Computed values

When gaseous SbMe⁺ (doublet, cation of: methylantimony) is calculated with ωB97X-D3(BJ), the ZPVE is 0.929 eV, the minimum harmonic frequency ω_min is 545 cm^-1 and the maximum harmonic wavenumber ν̃_max is 3150 cm^-1.

We ran r2SCAN on an O atom (bonded to 2 In, 1 Ga and 1 Zn; 2.97 Å from the defect) at an O vacancy holding two H (charge 0; as one H on metal and a hydroxyl; the missing O was bonded to 3 In; nearest metals In at 2.0 Å, In at 2.1 Å, In at 2.3 Å, Zn at 3.0 Å and Zn at 3.2 Å) in InGaZnO4 (amorphous) (remark: not checked against measurements; a learned potential made the glass; it may ionize in a larger cell; includes a lasting rearrangement of the glass; with the core hole its sign may differ) and found that its initial-state O 1s core-level binding energy shift relative to the O average in the defect-free film is 0.17 eV and its initial-state O 1s core-level binding energy shift relative to the same atom in the defect-free structure is 0.48 eV.

We ran one-shot HSE06 on r2SCAN+rVV10 orbitals and geometries on an isolated slab with 5 metal-atom layers built from bulk ferroelectric Pca21 HfO2 in the (111) orientation (polar axis [001], positive face: F⁻ added, negative face: O → F, 1 each per 45 Å²) (remark: not checked against measurements; the k-mesh can miss a band edge) and found that its EA (bulk band edge, positive polar face) is 2.46 eV and its electron affinity from the bulk CBM at the negative polar surface is 1.80 eV.

We ran HSE06 on r2SCAN geometries on Te-substituted InAs (F-43m, 3.12% Te occupancy on the As site, 5.6×10²⁰ cm⁻³) (periodic impurity array (q = 0), undoped r2SCAN+rVV10 latt. params., w/o SOC) (remark: not checked against measurements) and found that its Fermi level relative to the conduction band minimum in the rigid-band model of the undoped host with the same number of electrons is 1.359 eV and its g(EF) of the undoped host in the rigid-band model at equal electron concentration is 3e+21 per eV per cm³.